| compound | symmetry | case | functional | remark | result |
|---|---|---|---|---|---|
| clean (111) surface of Rh | - | reaction Me* → CH2* + H* (ligand's decomposition on a metal; following CH4 → Me* + H), periodic surface cell, 0.99 nm² | rev-vdW-DF2//r²SCAN+rVV10 | not checked against measurements; its electronic state is in doubt; r2SCAN+rVV10's magnetism here may be an artefact; the initial surface has a lower form | reaction energy -0.21 eV |
| O vacancy with added NH near the interface of monoclinic HfO2(001) on amorphous SiO2 | - | 0.2 Å from interface 1 in m-HfO2 | HISS | one site in one model; shallow levels aren't counted | thermodynamically stable charge state at EF = E_VBM of monoclinic HfO2 2 e; stable charge state at EF = E_CBM of monoclinic HfO2 0.00 e |
| bilayer of GaSe-type GaInTe2 (Te-Ga-In-Te from the bottom) sliding from AbbA BccB to AbbA CaaC stacking | - | stacking written from the bottom layer up, anion sites capitalized | DFT (LDA) | not checked against measurements; the LDA lacks long-range dispersion | interlayer binding energy (in AbbA BccB stacking) 10.80 meV/Å² |
| a-In-Ga-Zn-O (In:Ga:Zn = 2:2:1) containing an H_i defect | - | +1 charge, hydroxyl H on an O linked to In at 2.32, 2.34, 2.35 Å, next O at 1.8 Å from H | DFT-r2SCAN | a learned potential made the glass; this method's wavenumbers just missed their lab check | harmonic O–H bond-stretching wavenumber 3258 1/cm; d(O–H) 0.989 angstrom |
| amorphous In-Ga-Zn oxide (In:Ga:Zn = 3:2:1) | - | In atom (bonded to 6 O; 3.70 Å from the defect) at an O vacancy holding two H (charge 0; as two H on metals; the missing O was bonded to 1 In, 1 Ga and 1 Zn; nearest metals Ga at 1.8 Å, Zn at 1.9 Å, In at 2.2 Å, Ga at 3.2 Å and Ga at 3.5 Å) | LAK on r²SCAN geometries | such values missed their lab check, which had only other elements; a learned potential made the glass; the sign means little, as η is near 1 | ¹¹⁵In NMR quadrupolar coupling parameter C_Q 233 MHz |
| amorphous Ga-Zn-O with Ga:Zn = 1:2 | - | Zn atom (bonded to 4 O at 1.91 to 2.12 Å) (the lower in coupling of 2 such), defect-free, melt-quenched sample 7 | DFT-r2SCAN | such values missed their lab check; a learned potential made the glass | ⁶⁷Zn quadrupole coupling C_Q (eQV_zz/h) -24.3 MHz; EFG asymmetry parameter η 0.85 |
| ZnInGaO4 | R3m | point defect Ce_Zn, ordered structure, +2 charge state | DFT-PBEsol | its small supercell probably lowers the symmetry | shortest Ce–O interatomic distance 2.10 angstrom; Ce–O stretching force constant for the nearest O atom 10.2 eV/Å²; d(Ce–O) for the 2nd closest O atom 2.13 angstrom; Ce–O stretching force constant for the 2nd nearest O atom 10.0 eV/Å²; Ce–O distance (3rd to 4th nearest O atoms) 2.14 angstrom; Ce–O stretching force constant for the 3rd to 4th nearest O atoms 9.4 eV/Å² |
| Al(Me-amd)(C2H5)2 adsorbed on Al/Cu-terminated θ-CuAl2(101) | - | Me-amd: N,N'-dimethylacetamidinate | detailed balance with unit sticking on r²SCAN+rVV10//rev-vdW-DF2 | the same calculation in rev-vdW-DF2 missed its lab check on binding energies | log10 of the thermal desorption rate constant k_des in s⁻¹ at 200 °C 2.6; log10 of the thermal desorption rate constant k_des in s⁻¹ at 300 °C 5.6; log10 of the thermal desorption rate constant k_des in s⁻¹ at 400 °C 7.6 |
| β-Si3N4(0001) with surface densities of 6.0 nm⁻² for NH2 and 6.0 nm⁻² for NH | - | loss peak (mostly the antisymmetric C-H stretch of CH3 bonded to N; the lower in wavenumber of 2 such) in the infrared difference spectrum (after less before, reacting groups only, field normal to the surface, 20 cm-1 line width) of the step N-Hf(NH2)(NMe2)2* + NH3 → N-Hf(NH2)2(NMe2)* + HNMe2 (earlier: Hf(NMe2)4 binds at N-H and loses NMe2 as HNMe2, then NH3 replaces the grafted group's NMe2 with NH2, releasing HNMe2), supercell cross-section 1.5 nm² | r²SCAN+rVV10 | such values missed their lab check in r2SCAN+rVV10; the product may have lower forms | harmonic frequency 2926 1/cm |
| 3C-SiC | - | point defect Y_Si, neutral charge state with 1 unpaired electron | HSE06 (partly with r²SCAN force constants) + T-matrix and Boltzmann transport | the same calculation in r2SCAN missed its lab check; leaves out scattering by the defect's spin or reorientation; may not be converged in the phonon mesh; rough, as it's largely extrapolated to long waves; from a small supercell, whose images affect the defect strongly | κph (T = 300 K, n_def = 1 × 10²¹ cm⁻³) 59.7 W/(m K) |
| H interstitial close to the Ge(001)/Al2O3 interface | - | interface 2, lower Ge (001) face/Al2O3, 6.8 Å on the Ge side, 2 Ge coordination for charge +1, 1 Ge coordination for charge -1 | HISS | one site in one model; shallow levels aren't counted | charge state of lowest formation energy with EF at the germanium valence band edge 1 e; stable charge state with the Fermi level at the conduction band minimum of Ge -1 e |
| gaseous IrMeCl2 | - | name: dichloro(methyl)iridium | G0W0@ωB97X-D3(BJ)//ωB97X-D3(BJ) | not checked against measurements | binding energy of the occupied level numbered 1 from the HOMO, degenerate sets counted once 9.2 eV; binding energy of the occupied level numbered 2 from the HOMO, degenerate sets counted once 9.4 eV; binding energy of the occupied level numbered 3 from the HOMO, degenerate sets counted once 9.9 eV; binding energy of the occupied level numbered 4 from the HOMO, degenerate sets counted once 10.0 eV; binding energy of the occupied level numbered 5 from the HOMO, degenerate sets counted once 10.3 eV; binding energy of the occupied level numbered 6 from the HOMO, degenerate sets counted once 11.8 eV |